Calculated properties

At the transition-state theory on r2SCAN+rVV10 level, the reaction OH* + HexSH → C6H13S* + H2O (HexSH = hexanethiol) on amorphous SiO2 with 4.1 OH per nm² (1.45 nm² cell, gas at 10 Pa) (remark: this method missed its lab check on sticking probabilities; one patch of a glass that a learned potential made; the slab has a lower form) shows a log10 of the net rate per site in s⁻¹, ignoring competing reactions (150 °C) of -9.2, a log10 of the net rate per site in s⁻¹, ignoring competing reactions (250 °C) of -7.7, a log10 of the net rate per site in s⁻¹, ignoring competing reactions (350 °C) of -6.7 and a log10 of the net rate per site in s⁻¹, ignoring competing reactions (450 °C) of -5.9. At the transition-state theory on rev-vdW-DF2//r2SCAN+rVV10 level, the reaction Ru(tmm)(CO)3 → Ru(tmm)(CO)2* + CO (Ru(tmm)(CO)3 = tricarbonyl(trimethylenemethane)ruthenium) at a full inhibitor layer of pivalic acid (bound by tBuCOOH + NH2* → C5H9O2* + NH3; 3.4 per nm²), less one molecule per cell, on amorphous Si3N4 with 4.3×10¹⁴ cm⁻² NH2 and 4.3×10¹⁴ cm⁻² NH (10 Pa gas pressure, 1.16 nm² cell) (remark: not checked against measurements; an unconfirmed saddle; its edge-sharing tetrahedra may be unusually reactive; one patch of a glass that a learned potential made; the slab has a lower form; with estimated vibrations) shows a log10 of the net rate per site in s⁻¹, ignoring competing reactions (150 °C) of -28.0, a log10 of the net rate per site in s⁻¹, ignoring competing reactions (250 °C) of -22.7 and a log10 of the net rate per site in s⁻¹, ignoring competing reactions (350 °C) of -19.1. According to transition-state theory on rev-vdW-DF2//r2SCAN+rVV10, the reaction O-H* + MoO2Cl2 → O-MoO2Cl* + HCl at a full inhibitor layer of chlorotrimethylsilane (bound by SiMe3Cl + H* → SiC3H9* + HCl; 2.7 per nm²) on non-crystalline Al2O3 with 7.2 surface OH groups per square nanometer (10 Pa gas pressure, 1.11 nm² cell) (remark: not checked against measurements; one patch of a glass that a learned potential made; the slab has a lower form; with estimated vibrations) has a log10 of the net rate per site in s⁻¹, ignoring competing reactions (250 °C) of -4.6, a log10 of the net rate per site in s⁻¹, ignoring competing reactions (400 °C) of -3.9 and a log10 of the net rate per site in s⁻¹, ignoring competing reactions (550 °C) of -3.4. At the transition-state theory on r2SCAN+rVV10 level, the reaction MoCl5 → MoCl4* + Cl* at a full inhibitor layer of butylphosphonic acid (bound by BuPO3H2 → PC4H10O3* + ½ H2; 5.7 per nm²), less one molecule per cell, on bare ruthenium(0001) (10 Pa gas pressure, 1.57 nm² cell) (remark: not checked against measurements; each molecule is taken to wait as the bound ion; from a constrained structure, not a true saddle; includes a rearrangement of the surface; other bonds change too; the adsorbed precursor is ionized, so this holds only at about one per cell; the inhibitors move aside, over an unknown barrier; the reference layer relaxed to a lower form; the top may be a constrained point on the way into the layer; with estimated vibrations) shows a log10 of the net rate per site in s⁻¹, ignoring competing reactions (250 °C) of -6.2, a log10 of the net rate per site in s⁻¹, ignoring competing reactions (400 °C) of -2.1 and a log10 of the net rate per site in s⁻¹, ignoring competing reactions (550 °C) of -0.5. According to transition-state theory on rev-vdW-DF2//r2SCAN+rVV10, the reaction O-[C5H13O2Si]* + Ru(EtCp)2 → O-Ru(EtCp)* + [C5H13O2Si]EtCp* (Ru(EtCp)2 = bis(ethylcyclopentadienyl)ruthenium) at a full inhibitor layer of trimethoxy(propyl)silane (bound by Si(nPr)(OMe)3 + H* → SiC5H13O2* + CH4O; 2.5 per nm²), less one molecule per cell, on non-crystalline HfO2 with 6.7 surface OH groups per square nanometer (10 Pa gas pressure, 1.19 nm² cell) (remark: not checked against measurements; from a constrained structure, not a true saddle; one patch of a glass that a learned potential made; the final products' energy is unknown; with estimated vibrations) has a log10 of the net rate per site in s⁻¹, ignoring competing reactions (150 °C) of -58.4, a log10 of the net rate per site in s⁻¹, ignoring competing reactions (250 °C) of -47.6 and a log10 of the net rate per site in s⁻¹, ignoring competing reactions (350 °C) of -40.2. According to transition-state theory on rev-vdW-DF2//r2SCAN+rVV10, the reaction HfCl4 → HfCl3* + Cl* at a full inhibitor layer of 2,2,6,6-tetramethyl-3,5-heptanedione (enol) (bound by Hthd → C11H19O2* + ½ H2; 1.3 per nm²) on bare W(110) (1.48 nm² cell, gas at 10 Pa) (remark: not checked against measurements; from a constrained structure, not a true saddle; the top may be a constrained point on the way into the layer; with estimated vibrations) has a log10 of the net rate per site in s⁻¹, ignoring competing reactions (150 °C) of -6.1, a log10 of the net rate per site in s⁻¹, ignoring competing reactions (250 °C) of -5.1 and a log10 of the net rate per site in s⁻¹, ignoring competing reactions (350 °C) of -5.6.